Simulation summary

Formula, System, Method, Mixing enthalpy ΔH_mix with respect to WMoSe4 and WZrSe4 in the same 2D structure [meV/atom]
W2ZrMoSe8, atomically thin sheet, GGA-PBE, 35.51